formula & case & method & remark & result \\
\hline
amorphous InGaZnO_x (In/Ga/Zn molar ratio 1/2/1) & Ga atom (bonded to 4 O at 1.79 to 1.92 Å), no defects, quench #5 & r²SCAN with semicore states & such values missed their lab check; a learned potential made the glass & nuclear quadrupole coupling constant C_Q of ⁷¹Ga -22.0 MHz \\
amorphous InGaZnO_x (In/Ga/Zn molar ratio 5/1/3) & Ga atom (bonded to 4 O at 1.81 to 1.85 Å), no defects, quench #5 & LAK on r²SCAN geometries & such values missed their lab check; a learned potential made the glass & nuclear quadrupole coupling constant C_Q of ⁷¹Ga -9.8 MHz \\
amorphous In-Ga oxide (In:Ga = 1:5) & Ga atom (bonded to 4 O; 2.89 Å from the defect) at an O vacancy holding one H (charge -1; as H on metal; the missing O was bonded to 1 In and 2 Ga; nearest metals Ga at 1.6 Å, In at 1.7 Å, Ga at 2.2 Å, Ga at 3.3 Å and In at 3.4 Å) & r²SCAN & such values missed their lab check; a learned potential made the glass; metals trap two of the electrons, and in HSE06 such forms are almost never as stable as charge +1; includes a lasting rearrangement of the glass & nuclear quadrupole coupling constant C_Q of ⁷¹Ga 7.1 MHz; EFG tensor asymmetry 0.84 \\
a-Ga-Zn-O (cation ratio Ga:Zn = 5:1) & Ga atom (bonded to 4 O at 1.84 to 1.87 Å), no defects, quench #4 & r²SCAN with semicore states & such values missed their lab check; a learned potential made the glass & nuclear quadrupole coupling constant C_Q of ⁷¹Ga 16.6 MHz \\
a-Ga-Zn-O (cation ratio Ga:Zn = 2:1) & Ga atom (bonded to 4 O; 3.88 Å from the defect) at interstitial H (charge -1; as a hydroxyl; nearest metals Ga at 2.4 Å, Zn at 2.6 Å, Zn at 2.7 Å, Zn at 3.1 Å and Ga at 3.2 Å) & r²SCAN & such values missed their lab check; a learned potential made the glass; metals trap two of the electrons & nuclear quadrupole coupling constant C_Q of ⁷¹Ga -7.1 MHz; EFG tensor asymmetry 0.43 \\
amorphous InGaZnO_x (In/Ga/Zn molar ratio 1/4/1) & Ga atom (bonded to 4 O; 3.96 Å from the defect) at an O vacancy (charge 0; the missing O was bonded to 3 Ga; nearest metals Ga at 1.5 Å, Ga at 1.6 Å, Ga at 2.6 Å, Ga at 3.5 Å and Zn at 3.5 Å) & HSE06 on r²SCAN geometries & such values missed their lab check; a learned potential made the glass; the sign means little, as η is near 1 & nuclear quadrupole coupling constant C_Q of ⁷¹Ga -7.2 MHz \\
a-Ga-Zn-O (cation ratio Ga:Zn = 1:1) & Ga atom (bonded to 5 O; 3.83 Å from the defect) at an O vacancy holding one H (charge -1; as H on metal; the missing O was bonded to 1 Ga and 3 Zn; nearest metals Zn at 1.7 Å, Ga at 1.7 Å, Zn at 1.8 Å, Zn at 2.1 Å and Zn at 3.7 Å) & r²SCAN & such values missed their lab check; a learned potential made the glass; it may ionize in a larger cell; metals trap two of the electrons & nuclear quadrupole coupling constant C_Q of ⁷¹Ga 17.5 MHz; EFG tensor asymmetry 0.63 \\
a-In-Ga-O (cation ratio In:Ga = 1:2) & Ga atom (bonded to 4 O at 1.78 to 1.91 Å), no defects, quench #8 & r²SCAN with semicore states & such values missed their lab check; a learned potential made the glass & nuclear quadrupole coupling constant C_Q of ⁷¹Ga 19.7 MHz \\
a-Ga2O3 & Ga atom (bonded to 5 O; 3.67 Å from the defect) at an O vacancy (charge +2; the missing O was bonded to 3 Ga; nearest metals Ga at 1.9 Å, Ga at 2.2 Å, Ga at 2.9 Å, Ga at 3.0 Å and Ga at 3.2 Å) & HSE06 on r²SCAN geometries & such values missed their lab check; a learned potential made the glass; includes a lasting rearrangement of the glass & nuclear quadrupole coupling constant C_Q of ⁷¹Ga -11.2 MHz \\
amorphous InGaZnO_x (In/Ga/Zn molar ratio 3/2/1) & Ga atom (bonded to 4 O; 3.76 Å from the defect) at an O vacancy (charge 0; the missing O was bonded to 1 In and 2 Ga; nearest metals Ga at 1.5 Å, Ga at 1.7 Å, In at 2.7 Å, Ga at 3.3 Å and Zn at 3.6 Å) & HSE06 on r²SCAN geometries & such values missed their lab check; a learned potential made the glass & nuclear quadrupole coupling constant C_Q of ⁷¹Ga 18.6 MHz \\
amorphous InGaZnO_x (In/Ga/Zn molar ratio 2/3/1) & Ga atom (bonded to 5 O; 2.92 Å from the defect) at an O vacancy holding one H (charge -1; as H on metal; the missing O was bonded to 2 In, 1 Ga and 1 Zn; nearest metals In at 1.7 Å, Zn at 2.2 Å, Ga at 2.3 Å, In at 3.1 Å and Ga at 3.4 Å) & r²SCAN & such values missed their lab check; a learned potential made the glass; it may ionize in a larger cell; metals trap two of the electrons, and in HSE06 such forms are almost never as stable as charge +1 & nuclear quadrupole coupling constant C_Q of ⁷¹Ga 11.8 MHz; EFG tensor asymmetry 0.84 \\
a-InGaZnO4 cooled at a rate of 3 × 10¹² K/s & Ga atom (bonded to 4 O; 3.73 Å from the defect) at interstitial H (charge +1; as a hydroxyl; nearest metals Ga at 2.2 Å, Zn at 2.4 Å, Zn at 2.4 Å, Zn at 2.5 Å and In at 2.7 Å) & HSE06 on r²SCAN geometries & such values missed their lab check; a learned potential made the glass & nuclear quadrupole coupling constant C_Q of ⁷¹Ga -11.3 MHz \\
amorphous Ga-Zn oxide (Ga:Zn = 1:2) & Ga atom (bonded to 4 O; 2.39 Å from the defect) at interstitial H (charge -1; as a hydroxyl; nearest metals Ga at 2.4 Å, Ga at 2.5 Å, Zn at 2.8 Å, Ga at 2.8 Å and Zn at 3.3 Å) & HSE06 on r²SCAN geometries & such values missed their lab check; a learned potential made the glass; it may ionize in a larger cell; metals trap two of the electrons, and in HSE06 such forms are almost never as stable as charge +1; includes a lasting rearrangement of the glass & nuclear quadrupole coupling constant C_Q of ⁷¹Ga -13.3 MHz \\
amorphous In-Ga oxide (In:Ga = 2:1) & Ga atom (bonded to 4 O; 3.69 Å from the defect) at interstitial H (charge -1; as H on metal; nearest metals In at 1.9 Å, In at 2.0 Å, In at 2.3 Å, Ga at 3.2 Å and In at 3.3 Å) & HSE06 on r²SCAN geometries & such values missed their lab check; a learned potential made the glass; usually not the lowest form at this charge; the sign means little, as η is near 1 & nuclear quadrupole coupling constant C_Q of ⁷¹Ga -16.3 MHz \\
amorphous InGaZnO_x (In/Ga/Zn molar ratio 1/3/2) & Ga atom (bonded to 5 O; 3.22 Å from the defect) at an O vacancy (charge 0; the missing O was bonded to 1 Ga and 3 Zn; nearest metals Zn at 1.2 Å, Ga at 1.4 Å, Zn at 3.0 Å, Zn at 3.2 Å and Ga at 3.2 Å) & LAK on r²SCAN geometries & such values missed their lab check; a learned potential made the glass; includes a lasting rearrangement of the glass & nuclear quadrupole coupling constant C_Q of ⁷¹Ga -16.1 MHz \\
amorphous InGaZnO_x (In/Ga/Zn molar ratio 4/1/1) & Ga atom (bonded to 4 O; 3.19 Å from the defect) at interstitial H (charge -1; as H on metal; nearest metals In at 1.8 Å, Zn at 2.0 Å, In at 2.6 Å, Ga at 3.0 Å and Ga at 3.2 Å) & r²SCAN & such values missed their lab check; a learned potential made the glass; usually not the lowest form at this charge & nuclear quadrupole coupling constant C_Q of ⁷¹Ga 11.4 MHz; EFG tensor asymmetry 0.47 \\